Simulation summary

According to ωB97M-V/SMD//B3LYP-D4, Si-Cl bond breaking on halogen-etched silicon with H2O as the attacking species (Si(SiH₃)₃-Cl cluster, aq.) (associative reaction in pure water with 3 more waters included explicitly) (remark: this method missed its lab check) has a reactant-complex free energy at 25 °C, referenced to the free reactants of 19.3 kJ/mol, a ΔG(separated reactants → intermediate adduct) at 25 °C of 19.6 kJ/mol, a relative Gibbs energy of TS2 (Si-Cl cleavage and H transfer, 25 °C, separated reactants = 0) of 24.9 kJ/mol and a Gibbs free energy of the product complex relative to the separated reactants at 25 °C of 11.9 kJ/mol.
According to PBE0-D3(BJ)/SMD//B3LYP-D4, the aqueous-phase reaction in which H₂O₂ oxidizes the Ge-H bond of a GeH(SiH₃)₂-H cluster used to model SiGe (one-step oxidation, [etchant] = 1 M, 3 extra explicit H2O) (remark: this method missed its lab check) has a reactant-complex free energy at 25 °C, referenced to the free reactants of 28.5 kJ/mol, a free energy of activation relative to isolated reactants at 25 °C for germanium–oxygen and hydrogen–oxygen bond formation with germanium–hydrogen and oxygen–oxygen bond cleavage and transfer of 4 H of 126.6 kJ/mol and a Gibbs free energy of the product complex relative to the separated reactants at 25 °C of -330.0 kJ/mol.
At the DLPNO-CCSD(T)/CBS//B3LYP-D4 plus ωB97M-V/SMD solvation level, H₃O⁺-assisted cleavage of the Si–O bond by HF in water for the Si(OSiH₃)₃-OH cluster model of SiO₂ (1 M pre-complexed etchant, +3 explicit H2O, associative route) (remark: this method missed its lab check) shows a reactant-complex free energy at 25 °C, referenced to the free reactants of 26.8 kJ/mol, a first transition-state Gibbs energy referenced to infinitely separated reactants (silicon–fluorine bond formation and 2 hydrogen transfers, 25 °C) of 82.5 kJ/mol, a ΔG for forming the first intermediate, an adduct, from the separate reactants at 25 °C of 57.8 kJ/mol, a Gibbs free energy of the second intermediate (adduct) relative to the separated reactants at 25 °C of 35.5 kJ/mol, a free energy of the third transition state (Si-O bond breaking) with respect to the isolated reactants at 25 °C of 43.5 kJ/mol and a Gibbs free energy of the product complex relative to the separated reactants at 25 °C of 4.7 kJ/mol.
At the ωB97M-V/SMD//B3LYP-D4 level, the aqueous cleavage of the Si-H bond of SiH(SiH3)2-H (a cluster model of silicon) by OH⁻ (4 further explicit waters, etchant at 1 mol/L, associative path) (remark: this method missed its lab check) shows a reactant-complex free energy at 25 °C, referenced to the free reactants of 29.5 kJ/mol, a ΔG_TS1 relative to the sum of the isolated reactants (Si–O bond making, T = 25 °C) of 45.1 kJ/mol, a ΔG for forming the first intermediate, an adduct, from the separate reactants at 25 °C of 37.6 kJ/mol, a Gibbs free energy change ΔG on going from the separated reactants to the second TS (Si–H scission) at 25 °C of 69.2 kJ/mol, a G_rel of intermediate 2 after bond scission and attachment of a new group to the center (25 °C, reference: separated reactants) of 59.6 kJ/mol and a Gibbs free energy of the product complex relative to the separated reactants at 25 °C of -56.3 kJ/mol.
At the LC-ωPBE-D3(BJ)/SMD//B3LYP-D4 level, the wet chemical oxidation of the Si-Si bond in silicon (cluster model Si(OH)₃-SiH₃) by aqueous HO₂⁻ (stepwise oxidation mechanism, 3 additional explicit waters, etchant concentration 1 mol/L) (remark: this method missed its lab check) shows a reactant-complex free energy at 25 °C, referenced to the free reactants of -6.5 kJ/mol, a ΔG_TS1 relative to the sum of the isolated reactants (Si–O bond making, T = 25 °C) of 21.5 kJ/mol, a ΔG(separated reactants → intermediate adduct) at 25 °C of 9.5 kJ/mol, a G(TS2) − G(separated reactants) for Si–O bond making, Si–Si and O–O bond breaking and H transfer at 25 °C of 45.6 kJ/mol and a Gibbs free energy of the product complex relative to the separated reactants at 25 °C of -548.6 kJ/mol.
At the r2SCAN-D4/SMD//B3LYP-D4 level, the rupture of the Si–N linkage upon OH⁻ attack on Si(NH₂)(OH)₂–NHSiH₃ (a molecular model of silicon nitride) in aqueous media (associative pathway, 3 additional explicit waters, etchant concentration 1 mol/L) (remark: this method missed its lab check) shows a reactant-complex free energy at 25 °C, referenced to the free reactants of -6.8 kJ/mol, a ΔG_TS1 relative to the sum of the isolated reactants (Si–O bond making, T = 25 °C) of 42.0 kJ/mol, a ΔG for forming the first intermediate, an adduct, from the separate reactants at 25 °C of 15.6 kJ/mol, a ΔG of TS2 vs. separated reactants (H transfer, 25 °C) of 25.8 kJ/mol, a Gibbs free energy of the second intermediate (adduct) relative to the separated reactants at 25 °C of 0.9 kJ/mol and a relative Gibbs energy of the third transition state (hydrogen transfer, 25 °C, separated reactants = 0) of -2.6 kJ/mol.
At the LC-ωPBE-D3(BJ)/SMD//B3LYP-D4 level, the aqueous cleavage of the Si-Si bond of Si(OH)3-SiH3 (a cluster model of silicon) by water (6 further explicit waters, in pure water, associative path) (remark: this method missed its lab check) shows a reactant-complex free energy at 25 °C, referenced to the free reactants of 10.8 kJ/mol, a ΔG(separated reactants → intermediate adduct) at 25 °C of 78.8 kJ/mol, a ΔG‡ measured from the separated reactants at 25 °C (TS2: Si–Si scission and H transfer) of 100.8 kJ/mol and a Gibbs free energy of the product complex relative to the separated reactants at 25 °C of -92.8 kJ/mol.
According to PBE0-D3(BJ)/SMD//B3LYP-D4, the aqueous cleavage of the Si-Cl bond of SiCl(OH)2-Cl by acid hydrolysis with H3O⁺ (3 further explicit waters, etchant at 1 mol/L, associative path) (remark: this method missed its lab check; probably too high, as the hydronium must stay beside the bond) has a reactant-complex free energy at 25 °C, referenced to the free reactants of 27.5 kJ/mol, a ΔG_TS1 relative to the sum of the isolated reactants (Si–O bond making, T = 25 °C) of 69.8 kJ/mol, a ΔG(separated reactants → intermediate adduct) at 25 °C of 57.5 kJ/mol, a relative Gibbs energy of TS2 (Si-Cl cleavage and H transfer, 25 °C, separated reactants = 0) of 57.9 kJ/mol and a Gibbs free energy of the product complex relative to the separated reactants at 25 °C of 22.2 kJ/mol.
At the ωB97M-V/C-PCM//B3LYP-D4 level, Ge-Si bond breaking by H2O in the water-solvated Ge(OH)₂F-SiH₃ cluster model of SiGe (associative reaction in pure water with 3 more waters included explicitly) (remark: this method missed its lab check) shows a reactant-complex free energy at 25 °C, referenced to the free reactants of 13.5 kJ/mol, a first transition-state Gibbs energy referenced to infinitely separated reactants (germanium–oxygen bond formation and 2 hydrogen transfers, 25 °C) of 64.6 kJ/mol, a ΔG for forming the first intermediate, an adduct, from the separate reactants at 25 °C of 54.7 kJ/mol, a G_rel of intermediate 2 after bond scission and attachment of a new group to the center (25 °C, reference: separated reactants) of 195.9 kJ/mol, a ΔG(separated reactants → TS3) at 25 °C with 2 H transfers in TS3 of 200.5 kJ/mol and a Gibbs free energy of the product complex relative to the separated reactants at 25 °C of 7.8 kJ/mol.
At the LC-ωPBE-D3(BJ)/SMD//B3LYP-D4 level, the aqueous cleavage of the B-O bond of [B(OH)F2-OSiH3]⁻ (a cluster model of borosilicate glass) by OH⁻ (3 further explicit waters, etchant at 1 mol/L, dissociative path) (remark: this method missed its lab check; continuum solvation is poor at so high a charge) shows a reactant-complex free energy at 25 °C, referenced to the free reactants of 37.1 kJ/mol, a Gibbs energy of the first transition state relative to the separated reactants (B-O breaks, 25 °C) of 103.0 kJ/mol, a Gibbs free energy of the intermediate (bond cleaved, nothing in its place) relative to the separated reactants at 25 °C of 82.0 kJ/mol, a G(TS2) − G(separated reactants) for the B–O bond-forming and H-transfer step at 25 °C of 103.7 kJ/mol and a Gibbs free energy of the product complex relative to the separated reactants at 25 °C of 18.5 kJ/mol.
At the r2SCAN-D4/SMD//B3LYP-D4 level, HF₂⁻-mediated Ge–Ge scission of Ge(SiH₃)₂(OH)-GeH₃ (a cluster representing SiGe) in aqueous medium (direct mechanism with no adduct intermediate, 3 additional explicit waters, etchant concentration 1 mol/L) (remark: this method missed its lab check) shows a reactant-complex free energy at 25 °C, referenced to the free reactants of 19.3 kJ/mol, a ΔG(TS1) vs. separated reactants (Ge-F forms, Ge-Ge breaks, 25 °C) of 123.8 kJ/mol, a Gibbs energy of the first intermediate relative to the separated reactants (with the bond broken and a new group on the center, 25 °C) of 110.9 kJ/mol, a G(TS2) − G(separated reactants) at 25 °C (TS2: Ge–F formation + 2 H transfers) of 126.7 kJ/mol, a G_rel of intermediate 2 after bond scission and attachment of a new group to the center (25 °C, reference: separated reactants) of 116.0 kJ/mol and a Gibbs free energy of the product complex relative to the separated reactants at 25 °C of 14.9 kJ/mol.
At the ωB97M-V/SMD//B3LYP-D4 level, the In–O scission reaction between HF and a water-solvated indium silicate cluster (In(OH)₂(H₂O)-OSi(OH)₃) (microsolvated by 3 extra waters, 1 mol/L etchant, metal binds the entering ligand first) (remark: this method missed its lab check; includes the metal's uptake of water; the metal may hold too few waters; forms with a further bridge, which can be much lower, were left out) shows a reactant-complex free energy at 25 °C, referenced to the free reactants of -39.6 kJ/mol, a ΔG_TS1 relative to the sum of the isolated reactants (In–F bond making, T = 25 °C) of -22.6 kJ/mol, a ΔG(INT1) at 25 °C relative to separated reactants (scissile bond intact, incoming non-water ligand coordinated to the metal) of -55.9 kJ/mol, a ΔG(separated reactants → TS2) at 25 °C with 2 H transfers in TS2 of -25.0 kJ/mol, a relative free energy of the bond-intact second intermediate bearing a new non-aqua ligand on the metal (25 °C, sum of isolated reactants set to zero) of -36.5 kJ/mol and a free energy of the third transition state (In-O bond breaking) with respect to the isolated reactants at 25 °C of -18.8 kJ/mol.
At the ωB97M-V/C-PCM//B3LYP-D4 level, H₃O⁺-assisted cleavage of the Nb–O bond by HF in water for the NbO(OH)₂-ONbO(OH)₂ cluster model of Nb₂O₅ (microsolvated by 3 additional H2O, c(preassociated etchant) = 1 mol/L, entering ligand first adds to the metal center) (remark: this method missed its lab check; includes the metal's uptake of water; the metal may hold too few waters; forms with a further bridge, which can be much lower, were left out) shows a reactant-complex free energy at 25 °C, referenced to the free reactants of -48.5 kJ/mol, a G(TS1) − G(separated reactants) for Nb–F bond formation with H transfer at 25 °C of -33.1 kJ/mol, a ΔG(INT) relative to isolated reactants (bond unbroken, new metal-bound group other than H₂O, T = 25 °C) of -98.4 kJ/mol, a Gibbs free energy change ΔG on going from the separated reactants to the second TS (Nb–O scission) at 25 °C of -62.0 kJ/mol and a Gibbs free energy of the product complex relative to the separated reactants at 25 °C of -83.9 kJ/mol.
According to PBE0-D3(BJ)/SMD//B3LYP-D4, the aqueous oxidation of the Si-Si bond of SiH2-SiH2 in the ring SiH2(SiH2)3 (a cluster model of amorphous silicon) by HO2⁻ (stepwise oxidation mechanism, 3 additional explicit waters, etchant concentration 1 mol/L) (remark: this method missed its lab check) has a reactant-complex free energy at 25 °C, referenced to the free reactants of 22.7 kJ/mol, a ΔG_TS1 relative to the sum of the isolated reactants (Si–O bond making, T = 25 °C) of 27.7 kJ/mol, a free energy at 25 °C of the 1st intermediate, before bond scission, taking the separated reactants as zero of 4.0 kJ/mol, a G(TS2) − G(separated reactants) for the Si–Si bond-breaking step at 25 °C of 19.2 kJ/mol, a G_rel of Int2 (bond cleaved without replacement, T = 25 °C, isolated reactants as zero) of -4.9 kJ/mol and a Gibbs energy of the third transition state relative to the separated reactants (Si-O forms and O-O breaks, 25 °C) of 28.7 kJ/mol.
According to LC-ωPBE-D3(BJ)/SMD//B3LYP-D4, aqueous Si–N cleavage of the Si(NH₂)₃-NHSiH₃ cluster model of SiN_x with water as the reactant and H₃PO₄ as the promoter (associative pathway, 3 additional explicit waters, etchant concentration 1 mol/L) (remark: this method missed its lab check) has a reactant-complex free energy at 25 °C, referenced to the free reactants of -12.0 kJ/mol, a ΔG_TS1 relative to the sum of the isolated reactants (Si–O bond making, T = 25 °C) of -1.5 kJ/mol, a ΔG for forming the first intermediate, an adduct, from the separate reactants at 25 °C of -21.0 kJ/mol, a Gibbs free energy of the second intermediate (adduct) relative to the separated reactants at 25 °C of -12.7 kJ/mol, a relative free energy ΔG of the adduct INT3 at 25 °C with the separated reactants as reference of -70.0 kJ/mol and a G(INT4, adduct) − G(separated reactants) at 25 °C of -56.8 kJ/mol.
At the LC-ωPBE-D3(BJ)/SMD//B3LYP-D4 level, the aqueous oxidation of the Si-H bond of Si(SiH3)(PH2)(OH)-H (a cluster model of silicon with phosphorus) by H2O2 (stepwise oxidation mechanism, 3 additional explicit waters, etchant concentration 1 mol/L) (remark: this method missed its lab check) shows a reactant-complex free energy at 25 °C, referenced to the free reactants of 21.4 kJ/mol, a ΔG(separated reactants → intermediate adduct) at 25 °C of 80.5 kJ/mol, a relative Gibbs energy of TS2 at 25 °C (forming H-O, breaking Si-H and O-O, transferring H, separated reactants = 0) of 136.2 kJ/mol and a Gibbs free energy of the product complex relative to the separated reactants at 25 °C of -425.9 kJ/mol.
According to ωB97M-V/SMD//B3LYP-D4, the aqueous cleavage of the Si-Si bond of SiH(NH2)2-SiH3 (a cluster model of silicon-rich nitride) by OH⁻ (associative pathway, 3 additional explicit waters, etchant concentration 1 mol/L) (remark: this method missed its lab check) has a reactant-complex free energy at 25 °C, referenced to the free reactants of 34.5 kJ/mol, a ΔG_TS1 relative to the sum of the isolated reactants (Si–O bond making, T = 25 °C) of 43.9 kJ/mol, a ΔG for forming the first intermediate, an adduct, from the separate reactants at 25 °C of 19.7 kJ/mol, a G(TS2) − G(separated reactants) for the Si–Si bond-breaking step at 25 °C of 22.2 kJ/mol, a G_rel of intermediate 2 after bond scission and attachment of a new group to the center (25 °C, reference: separated reactants) of -14.3 kJ/mol and a relative Gibbs energy of the third transition state (hydrogen transfer, 25 °C, separated reactants = 0) of -2.5 kJ/mol.
At the ωB97M-V/C-PCM//B3LYP-D4 level, the reaction of the F⁻ anion with GeH₂(OH)–SiH₃ (model compound for SiGe) that cleaves the Ge–Si linkage in water (associative pathway, 3 additional explicit waters, etchant concentration 1 mol/L) (remark: this method missed its lab check) shows a reactant-complex free energy at 25 °C, referenced to the free reactants of 30.1 kJ/mol, a ΔG for forming the first intermediate, an adduct, from the separate reactants at 25 °C of 35.8 kJ/mol, a G_rel of intermediate 2 after bond scission and attachment of a new group to the center (25 °C, reference: separated reactants) of 124.7 kJ/mol, a Gibbs free energy change ΔG from the free reactants to the 3rd intermediate (bond broken, central atom bearing a new group) at 25 °C of 118.5 kJ/mol, a TS4 Gibbs energy ΔG referenced to the separate reactants at 25 °C (transfer of hydrogen) of 122.6 kJ/mol and a Gibbs free energy of the product complex relative to the separated reactants at 25 °C of 9.8 kJ/mol.
At the DLPNO-CCSD(T)/CBS//B3LYP-D4 plus ωB97M-V/SMD solvation level, the aqueous cleavage of the Si-Si bond of Si(SiH3)2F-SiH3 (a cluster model of silicon) by HF2⁻ (3 further explicit waters, etchant at 1 mol/L, associative path) (remark: this method missed its lab check) shows a reactant-complex free energy at 25 °C, referenced to the free reactants of 19.8 kJ/mol, a ΔG(separated reactants → intermediate adduct) at 25 °C of 25.1 kJ/mol, a Gibbs energy of the second transition state relative to the separated reactants (Si-F forms, Si-Si breaks and 2 H transfers, 25 °C) of 91.2 kJ/mol and a Gibbs free energy of the product complex relative to the separated reactants at 25 °C of -96.3 kJ/mol.
According to LC-ωPBE-D3(BJ)/SMD//B3LYP-D4, aqueous Si–N bond cleavage by H₃PO₄ at a Si(NH₂)-NH corner site of the Si₄(NH)₆ cage model of silicon nitride (other corners H-terminated) (direct mechanism with no adduct intermediate, 3 additional explicit waters, etchant concentration 1 mol/L) (remark: this method missed its lab check) has a reactant-complex free energy at 25 °C, referenced to the free reactants of -18.1 kJ/mol, a Gibbs energy of activation Δ‡G at 25 °C referenced to the separated reactants (Si–O bond making, Si–N bond breaking) of -0.7 kJ/mol and a Gibbs free energy of the product complex relative to the separated reactants at 25 °C of -148.2 kJ/mol.
According to PBE0-D3(BJ)/SMD//B3LYP-D4, Si–O bond cleavage by aqueous HF₂⁻ in the low-k organosilicate cluster model Si(CH₃)₃-OH (direct mechanism with no adduct intermediate, 3 additional explicit waters, etchant concentration 1 mol/L) (remark: this method missed its lab check) has a reactant-complex free energy at 25 °C, referenced to the free reactants of 19.5 kJ/mol, a Gibbs energy at 25 °C of the activated complex (forming Si···F, breaking Si···O, transfer of H) minus that of the isolated reactants of 85.6 kJ/mol and a Gibbs free energy of the product complex relative to the separated reactants at 25 °C of 22.7 kJ/mol.
At the ωB97M-V/SMD//B3LYP-D4 level, the cleavage of the Al–O bond of the aluminum silicate cluster model Al(OH)₂(H₂O)-OSi(OH)₃ by OH⁻ in water (3 further explicit waters, etchant at 1 mol/L) (remark: this method missed its lab check; includes the metal's uptake of water; the metal may hold too few waters; forms with a further bridge, which can be much lower, were left out) shows a reactant-complex free energy at 25 °C, referenced to the free reactants of -74.2 kJ/mol and a Gibbs free energy of the product complex relative to the separated reactants at 25 °C of -56.2 kJ/mol.
At the PBE0-D3(BJ)/SMD//B3LYP-D4 level, water attack on Si(SiH₃)F₂-H (a cluster analogue of silicon) with Si–H bond rupture in aqueous media (associative reaction in pure water with 3 more waters included explicitly) (remark: this method missed its lab check) shows a reactant-complex free energy at 25 °C, referenced to the free reactants of 20.1 kJ/mol, a first transition-state Gibbs energy referenced to infinitely separated reactants (silicon–oxygen bond formation and 2 hydrogen transfers, 25 °C) of 41.7 kJ/mol, a ΔG(separated reactants → intermediate adduct) at 25 °C of 22.0 kJ/mol, a ΔG(TS2, Si–H cleavage + H transfer) vs. separated reactants at 25 °C of 53.8 kJ/mol and a Gibbs free energy of the product complex relative to the separated reactants at 25 °C of -75.9 kJ/mol.
According to r2SCAN-D4/SMD//B3LYP-D4, the rupture of the Ge–H bond of the Ge model cluster Ge(GeH₃)₃–H by HF(aq) (direct mechanism with no adduct intermediate, 3 additional explicit waters, etchant concentration 1 mol/L) (remark: this method missed its lab check) has a reactant-complex free energy at 25 °C, referenced to the free reactants of 24.7 kJ/mol, a free energy barrier measured from the isolated reactants at 25 °C for forming Ge–F and breaking Ge–H with H transfer of 134.0 kJ/mol and a Gibbs free energy of the product complex relative to the separated reactants at 25 °C of 23.8 kJ/mol.